crystal & symmetry & functional & remark & result \\
\hline
Li4PbO4 & Cmcm & HSE06 & - & calculated minimum direct energy gap 3.00 eV; calculated band-gap energy (incl. SOC) 3.02 eV \\
Na2CN2 & C2/m & HSE06 & - & calculated minimum direct energy gap 4.72 eV \\
monoclinic CaB$_2$O$_4$ (calcium metaborate) & P2$_1$/c, #14 & HSE06 & - & calculated minimum direct energy gap 8.49 eV \\
trigonal Al$_2$WO$_6$ & P$\bar{3}$1m, #162 & r²SCANh & - & calculated minimum direct energy gap 4.12 eV; calculated band-gap energy (incl. SOC) 3.56 eV; calculated density 6.68 g/cm3; E$_{hull}$ (compound itself excluded from the hull) 39 meV atom⁻¹ \\
triclinic Sr$_2$WO$_4$S & P$\bar{1}$, #2 & r²SCAN & - & calculated minimum direct energy gap 1.49 eV \\
PrH3 & C2/m & r²SCAN & 4f levels left out & calculated minimum direct energy gap 1.57 eV \\
tetragonal Ba$_2$PtSiO$_6$ & P4$_1$, #76 & r²SCAN & - & calculated minimum direct energy gap 2.58 eV \\
LaCdBiO & P4/nmm & r²SCAN & - & calculated minimum direct energy gap 1.04 eV \\